Simulation summary

Task: estimate the DFT (LDA) result for Ti3Cu2 (#139) (on the lattice of Zr3Cu2).
Answer: theoretical band gap 0.0 eV

Q: What does DFT-r2SCAN give for Ga6N2P3As (#156) (+1% biaxial strain in the (0001) plane)?
A: The volume is 18 Å³/atom.

Task: estimate the DFT-r2SCAN result for half-Heusler LiInGe (F-43m).
Answer: volume 21 Å³/atom

Q: What does PET-OMat-S (machine-learned potential) give for SrMgLa2 (#25)?
A: The bulk modulus is 20 GPa.

Q: What does DFT-r2SCAN give for Mg3Zn2O5 (R-3m)?
A: The formation energy is -2.4 eV/atom.

Q: What does rev-vdW-DF2 give for WTaCu2 (#187)?
A: The density of states within about 0.2 eV of the Fermi level is 0.698 states/eV per atom and the mean Fermi velocity is 4.577 10⁵ m/s.

Task: estimate the DFT-PBEsol result for CsRbCa2As2 (#99).
Answer: hole mass (harmonic mean over directions) 0.793 m_e, shear modulus (Hill average) 11.06 GPa, Young's modulus (Hill average) 28.50 GPa, elastic constant C11 46.35 GPa and elastic constant C12 6.31 GPa

Q: What does PET-MAD-S 1.6 (machine-learned potential) give for VZn3Ga3 (#166)?
A: The lowest optical phonon at the zone centre (negative if imaginary) is 62.05 cm⁻¹.

Task: estimate the DFT-PBEsol result for Sr2TlInCl6 (#146).
Answer: static dielectric constant 11

Task: estimate the DFT-PBEsol result for Sr2AlTaO6 (C2/m).
Answer: volume 12 Å³/atom

Q: What does DFT-r2SCAN give for AgErS2 (#166)?
A: The net magnetic moment is 0.8 μB/atom.

Task: estimate the PET-OMat-S (machine-learned potential) result for Cs5AgO2Te (#123).
Answer: elastic constant C44 4.33 GPa, Poisson's ratio (Hill average) 0.325, longitudinal speed of sound in a polycrystal 2.435 km/s, transverse speed of sound in a polycrystal 1.240 km/s and elastic Debye temperature 120.2 K